Computed values

Formula, System, Theory, Remark, Result
"dehydrated amorphous SiO2 with 1.4 free OH groups per nm² and strained, exposed Si atoms", "reaction C6H6N* + H2 → aniline + H* at a full inhibitor layer of aniline (bound by aniline → C6H6N* + H*; 1.4 per nm²), 1.45 nm² cell, gas at 10 Pa", transition-state theory on ωB97M-V//r2SCAN+rVV10, r2SCAN+rVV10 missed its lab check on layers' densities and losses; one patch of a glass that a learned potential made; the slab has a lower form, "E_a for desorption of the gaseous product (Arrhenius, 250 °C) 0.47 eV; common logarithm of k_des in s⁻¹ for the volatile product at 250 °C 11.4"
amorphous TiO2 slab with a surface OH density of 4.1 nm⁻² after a single ligand exchange between Mo(NMe2)4 and O-H* giving O-Mo(NMe2)3* and Me2NH, "reaction Mo(NMe2)3* + H2 → MoH(NMe2)2* + HNMe2, 1.46 nm² cell, gas at 10 Pa", transition-state theory on optB88-vdW//r2SCAN+rVV10, not checked against measurements; its electronic state is in doubt; one patch of a glass that a learned potential made; the precursor's own reaction is doubtful, "E_a for desorption of the gaseous product (Arrhenius, 250 °C) 1.51 eV; common logarithm of k_des in s⁻¹ for the volatile product at 250 °C 2.8"
aminated (001) facet of monoclinic HfO2 with bridge sites occupied by NH2 at 3.8 groups/nm² and OH at 3.8 groups/nm², "reaction O-H* + HfCl4 → O-HfCl3* + HCl, 1.06 nm² cell, gas at 10 Pa", transition-state theory on HSE06-D3(BJ)//r2SCAN+rVV10, not checked against measurements; the slab has a lower form, "E_a for desorption of the gaseous product (Arrhenius, 250 °C) 0.55 eV; common logarithm of k_des in s⁻¹ for the volatile product at 250 °C 10.4"
bare W(110), "reaction C6H9* + H2 → BuCCH + H* at a full inhibitor layer of 1-hexyne (bound by BuCCH → C6H9* + ½ H2; 5.4 per nm²), 1.48 nm² cell, gas at 10 Pa", transition-state theory on r2SCAN+rVV10, this method missed its lab check on layers' densities and losses, "E_a for desorption of the gaseous product (Arrhenius, 250 °C) 4.17 eV; log10 of the prefactor of desorption of the gaseous product in s⁻¹ at 250 °C 20.5; common logarithm of k_des in s⁻¹ for the volatile product at 250 °C -19.6"
amorphous MoO3 with 4.1 OH per nm² (a model of molybdenum's native oxide), "reaction [C4H9O3P]H* + Hf(NMe2)4 → [C4H9O3P]Hf(NMe2)3* + HNMe2 (Hf(NMe2)4 = tetrakis(dimethylamido)hafnium) at a full inhibitor layer of butylphosphonic acid (bound by BuPO3H2 + OH* → PC4H10O3* + H2O; 3.4 per nm²), 1.46 nm² cell, gas at 10 Pa", transition-state theory on rev-vdW-DF2//r2SCAN+rVV10, "not checked against measurements; a chelated product may be lower; an upper limit; its electronic state is in doubt; may be too low, as electrons probably enter the slab's coarsely sampled conduction band; one patch of a glass that a learned potential made; with estimated vibrations", "E_a for desorption of the gaseous product (Arrhenius, 250 °C) 0.60 eV; common logarithm of k_des in s⁻¹ for the volatile product at 250 °C 9.2"
clean Cu(111), "reaction C2H5S2* → C2H4S + SH* at a full inhibitor layer of 1,2-ethanedithiol (bound by ethanedithiol → C2H5S2* + ½ H2; 6.1 per nm²), 1.48 nm² cell", transition-state theory on r2SCAN+rVV10, this method missed its lab check on layers' densities and losses; with estimated vibrations, "E_a for desorption of the gaseous product (Arrhenius, 250 °C) 0.44 eV; log10 of the prefactor of desorption of the gaseous product in s⁻¹ at 250 °C 17.1; common logarithm of k_des in s⁻¹ for the volatile product at 250 °C 12.8"
a-Si3N4 with 4.3 F/nm² and 4.3 NH/nm², "reaction N-H* + RuCp2 → N-Ru(C5H5)* + CpH (RuCp2 = bis(cyclopentadienyl)ruthenium), 1.16 nm² cell, gas at 10 Pa", transition-state theory on HSE06-D3(BJ)//r2SCAN+rVV10, not checked against measurements; its edge-sharing tetrahedra may be unusually reactive; one patch of a glass that a learned potential made; the slab has a lower form, "E_a for desorption of the gaseous product (Arrhenius, 250 °C) 1.57 eV; common logarithm of k_des in s⁻¹ for the volatile product at 250 °C 4.0"
bare Ru(0001), "reaction C8H10N* + H2O → PhNMe2 + OH* at a full inhibitor layer of N,N-dimethylaniline (bound by PhNMe2 → C8H10N* + ½ H2; 1.9 per nm²), 1.57 nm² cell, gas at 10 Pa", transition-state theory on optB88-vdW//r2SCAN+rVV10, r2SCAN+rVV10 missed its lab check on layers' densities and losses, "E_a for desorption of the gaseous product (Arrhenius, 250 °C) 1.57 eV; common logarithm of k_des in s⁻¹ for the volatile product at 250 °C 5.7"
"amorphous Al2O3 (7.2 OH per nm²) after chemisorption of Mo(PhEt)2 as O-Mo(PhEt)(PhEt·H)* at O-H* sites, with no ligand released", "reaction Mo(PhEt)(PhEt·H)* + H2 → MoH(PhEt)* + PhEt·H2, 2.22 nm² cell, gas at 10 Pa", transition-state theory on rev-vdW-DF2//r2SCAN+rVV10, not checked against measurements; one patch of a glass that a learned potential made; the slab has a lower form; with estimated vibrations, "E_a for desorption of the gaseous product (Arrhenius, 250 °C) 1.09 eV; common logarithm of k_des in s⁻¹ for the volatile product at 250 °C 9.0"
wurtzite CoO(0001) with 5.7 bridging OH per nm² (a model of cobalt's native oxide), "reaction O-H* + Mo(NtBu)2(NMe2)2 → O-Mo(NtBu)2(NMe2)* + HNMe2 (Mo(NtBu)2(NMe2)2 = bis(tert-butylimido)bis(dimethylamido)molybdenum), 1.40 nm² cell, gas at 10 Pa", transition-state theory on rev-vdW-DF2//r2SCAN+rVV10, not checked against measurements; this method nearly closes the oxide's gap, "E_a for desorption of the gaseous product (Arrhenius, 250 °C) 0.66 eV; common logarithm of k_des in s⁻¹ for the volatile product at 250 °C 12.1"
"Si(100)-(2×1), with one H on each dimer atom, carrying the product of MoOCl4 → MoOCl3* + Cl* (opening one of the surface's Si-Si bonds)", "reaction MoCl3(μ-O)* + H2 → MoHCl2(μ-O)* + HCl, 1.18 nm² cell, gas at 10 Pa", transition-state theory on optB88-vdW//r2SCAN+rVV10, not checked against measurements; other bonds change too; the precursor's own reaction is doubtful, "E_a for desorption of the gaseous product (Arrhenius, 250 °C) 0.29 eV; common logarithm of k_des in s⁻¹ for the volatile product at 250 °C 11.8"
"hydroxylated monoclinic ZrO2(-111), with 4.5 bridging OH per nm²", "reaction O-H* + MoO2(acac)2 → O-MoO2(acac)* + Hacac (MoO2(acac)2 = bis(acetylacetonato)dioxomolybdenum), 1.33 nm² cell, gas at 10 Pa", transition-state theory on rev-vdW-DF2//r2SCAN+rVV10, not checked against measurements; with estimated vibrations, "E_a for desorption of the gaseous product (Arrhenius, 250 °C) 0.68 eV; common logarithm of k_des in s⁻¹ for the volatile product at 250 °C 10.5"
bare Si-Co-Si-terminated CoSi2(111) surface, "reaction [C6H6N]* + Ru(tmm)(CO)3 → [C6H6N]Ru(tmm)(CO)2* + CO (Ru(tmm)(CO)3 = tricarbonyl(trimethylenemethane)ruthenium) at a full inhibitor layer of aniline (bound by aniline → C6H6N* + H*; 3.6 per nm²), less one molecule per cell,, 1.10 nm² cell, gas at 10 Pa", transition-state theory on r2SCAN+rVV10, not checked against measurements; with estimated vibrations, "E_a for desorption of the gaseous product (Arrhenius, 250 °C) 1.73 eV; log10 of the prefactor of desorption of the gaseous product in s⁻¹ at 250 °C 16.4; common logarithm of k_des in s⁻¹ for the volatile product at 250 °C -0.3"
clean TiN(100), "reaction [CH3O3S]* + Ru(tmm)(CO)3 → [CH3O3S]Ru(tmm)(CO)2* + CO (Ru(tmm)(CO)3 = tricarbonyl(trimethylenemethane)ruthenium) at a full inhibitor layer of methanesulfonic acid (bound by MeSO3H → CH3SO3* + ½ H2; 5.6 per nm²), less one molecule per cell,, 1.78 nm² cell, gas at 10 Pa", transition-state theory on r2SCAN+rVV10, not checked against measurements; its electronic state is in doubt; with estimated vibrations, "E_a for desorption of the gaseous product (Arrhenius, 250 °C) 0.84 eV; log10 of the prefactor of desorption of the gaseous product in s⁻¹ at 250 °C 15.8; common logarithm of k_des in s⁻¹ for the volatile product at 250 °C 7.7"